Calculated properties

## F-Si(110) surface with each top Si atom singly terminated, etch step (*Si)(*SiF)SiF2 + F2(g) → (*Si)SiF3 + *SiF2 (F2 breaking the Si-Si chain bond; once the site has reacted with 1 F2), cell area 1.25 nm²
r2SCAN+rVV10 results
Si···F distance in the TS, shorter of the two bonds that form: 2.85 Å
Si···F distance in the TS, longer of the two bonds that form: 3.54 Å
scissile F–F bond length in the transition-state geometry: 1.45 Å
scissile Si–Si bond length in the transition-state geometry: 2.38 Å

## nitrogen at the symmetric [-111] tilt boundary Σ7 (321) of fcc copper, interstitially segregated, 4.18 solute atoms per square nanometre
LAK + Landauer transport results
remark: the same calculation in r2SCAN missed its lab check on pure metals' clean boundaries; may not be converged
increase in resistance-area product over the clean boundary: 0.738 fΩ m²
ASR (area-specific resistance): 0.900 fΩ m²
mean electron reflectance: 50.7 %
area-normalised Landauer conductance, G/A: 0.5627 ×10¹⁵ S/m²

## a-SiO2 surface with 4.1 Si-CH3 moieties per nm², recoil ejection of Si from the surface, 28.22 eV primary knock-on atom Si, 5.60 Å deeper than the outermost atom, 4 Si–O bonds to the slab, directed along the normal toward vacuum, 1.45 nm² cell, 0 K, one simulation
r2SCAN molecular dynamics results
remark: a learned potential made the glass
out-of-plane kinetic energy of the silicon atom at 117.99 fs: 1.27 eV
out-of-plane kinetic energy of the silicon atom at 135.99 fs: 1.15 eV

## hydroxylated monoclinic ZrO2(-111), with 4.5 bridging OH per nm², surface Zr atom (bonded to 7 O, and to O of the adsorbate; 1.2 Å below the adsorbate-free surface's top heavy atom) beside intact adsorbed dicobalt hexacarbonyl tert-butylacetylene, coverage 0.75 per nm²
HSE06 ΔSCF on r2SCAN+rVV10 geometries results
remark: its lab check passed, but had no case like this; at best metastable, as a reacted form is lower; less sure, as electrons probably drifted into a level that the hole pulls down; less sure for a transition metal in a compound
Zr 3d5/2 CLS relative to the substrate component: 0.54 eV

## hydroxylated hexagonal La2O3(0001), with 10.0 OH per nm², band of the O-H stretch of weakly hydrogen-bonded OH bonded to three La (the lower in wavenumber of 2 such; one mode per cell) at the reacting site before the step O-HfCl3* + H2O → O-HfCl2(OH)* + HCl (earlier: HfCl4 binds at O-H and loses Cl as HCl), 1.2 nm² cell
DFT-PBEsol results
remark: not checked against measurements; one of several forms of this termination
per-cell infrared absorption intensity for light polarized normal to the surface: 43 km/mol

## Ge dangling bond backed by Ge_2O, with added OH, in the interface region of GeO2 on a Ge(001) substrate, 0.8 Å deep in Ge, measured from interface 1
HISS results
remark: one site in one model; shallow levels aren't counted; a lower structure may be missing; the passivant also bonds to other atoms; its depth differs with its charge
charge state of lowest formation energy over the whole Ge band gap: 0.00 e

## clean amorphous Al2O3 surface, surface Al atom (bonded to 3 O, and to Cl of the adsorbate; 0.5 Å below the adsorbate-free surface's top heavy atom) beside intact adsorbed AlCl3, adsorbate coverage of 0.90 per nm²
HSE06 ΔSCF on r2SCAN+rVV10 geometries results
remark: its lab check passed, but had no case like this; one small patch, and a learned potential made the glass; partly dissociated, with a bond stretched by over 18%; its calibration, in a metal, may not carry over; a bond of the surface opens
Al 2p3/2 core ionization energy (relative to the vacuum level of the surface with no adsorbate, calibrated using one experimental peak): 80.75 eV

## zinc-blende GaP, Be_Ga defect
DFT-HSE06 results
shortest Be–P bond length, q = -1: 2.21 Å
Be dopant offset from the lattice site at q = -1: 0.04 Å

## the reaction Ru(acac)2(CO)* → Ru(acac)(CO)* + acac* on Ru(10-15), acac: acetylacetonate
harmonic transition-state theory on r2SCAN+rVV10//rev-vdW-DF2 results
remark: the same calculation in rev-vdW-DF2 missed its lab check on barriers; the barrier may be too low, as DFT didn't follow the whole path
base-10 logarithm of the forward reaction rate constant in s⁻¹ at 200 °C: 8.2
base-10 logarithm of the per-site reverse rate constant in s⁻¹ at 300 °C and unit coverages: 1.0

## trigonal Ni2Al3 [No. 164], Br hopping between interstitial positions, at rest Br takes a site of Ni and pushes that atom out, at the highest saddle for diffusion in three dimensions, Br next to 5 Ni and 4 Al, host Al/Ni displaced off the lattice sites
DFT-r2SCAN results
remark: rough, from a coarse k-mesh
trace of the relaxation volume tensor: 19.6 Å³

## beta-Si3N4, C_Si-Hf_Si pair, total magnetic moment 0 μB for q = -2 and 1 μB for q = -3
DD-r2SCAN results
remark: it has rearranged away from the named sites; such values missed their lab check
E(q = -2, Req of q = -3) − E(q = -2, Req of q = -2): 0.97 eV
Huang–Rhys factor for lattice relaxation after the charge-state change -3 → -2, evaluated in charge state -2: 14
effective phonon energy ħΩ in charge state -2, along the -2/-3 configuration coordinate: 64 meV
E(q = -3, Req of q = -2) − E(q = -3, Req of q = -3): 0.90 eV
Huang–Rhys factor for lattice relaxation after the charge-state change -2 → -3, evaluated in charge state -3: 13
effective phonon energy ħΩ in charge state -3, along the -2/-3 configuration coordinate: 63 meV

## amorphous Si2N2O surface with 1.7 NH2/nm², 3.4 OH/nm² and 3.4 NH/nm², etch step (*O)Si(OH)3 + H2O(g) + H2O(g) → *OH + H2O(g) + Si(OH)4(g) (H2O breaking the last Si-O back bond, with a second H2O as the proton's relay; once the site has reacted with 2 H2O), at the Si atom initially coordinated to four O atoms at 1.62, 1.63, 1.63 and 1.68 Å, breaking the 1.68 Å bond, 1.18 nm² supercell
r2SCAN+rVV10 results
remark: its edge-sharing tetrahedra may be unusually reactive; one patch of a glass that a learned potential made; one site of one small amorphous model; the surface is metastable, as it has a lower form
theoretical electronic gap of the thin product slab (surface states included, no gas-phase products present): 4.43 eV

## 2H-AlN, Ru_Al defect, charge state +1
r2SCAN + T-matrix results
remark: not checked against measurements; the defect's scattering is probably a little low; a charged defect's resonance can depend on the cell's size
minimum resonant phonon-scattering frequency, sharp or broad, from the phase shifts δ(ω): 2.8 THz

## bare Mo(110), C atom (bonded to H and 2 C, and to Mo of the surface; C-C 1.43 to 1.46 Å, C-surface Mo 2.25 Å; one of 2 alike) of intact adsorbed benzotriazole, coverage 0.89 per nm²
PBEsol ΔSCF on r2SCAN+rVV10 geometries results
remark: not checked against measurements
core-level C 1s binding-energy shift (relative to C bonded to H and 2 C in gaseous benzotriazole, a mean over 2 such atoms, after adding the adsorbate-free surface's work function): -1.72 eV

## Al(C2H5)3* → Al(C2H5)2* + C2H5* step on a mixed Al/Ir-terminated IrAl(110) slab carrying 3.9 co-adsorbed C2H5 per nm² beforehand, supercell area of 1.02 nm²
harmonic transition-state theory on RPBE//rev-vdW-DF2 results
remark: an adsorbed state may be short-lived; it may split as it lands; may be too fast, as any rise to the separated fragments isn't counted; the reactant is unbound in this method, so this means little
base-10 logarithm of the forward reaction rate constant in s⁻¹ at 200 °C: 8.1
base-10 logarithm of the forward reaction rate constant in s⁻¹ at 300 °C: 8.8
base-10 logarithm of the forward reaction rate constant in s⁻¹ at 400 °C: 9.3

## monoclinic HfO2 [P21/c], N on O's site next to interstitial Cu, charge +1, spin 1/2, on the O site with 3 Hf at a mean 2.08 Å, about C1 symmetry, nucleus: O with 1 Cu at 1.94 Å and 3 Hf at 2.13 to 2.19 Å, 1.94 Å from the atom with the most spin
DD-PBE0 on HSE06 geometries results
¹⁷O A_iso: -23.9 MHz
electron–nuclear dipolar coupling constant T for ¹⁷O (A∥ = A_iso + 2T): -11.6 MHz
eQV_zz/h at the ¹⁷O nucleus: -2.92 MHz
atomic spin population (Voronoi partitioning): 0.061 electrons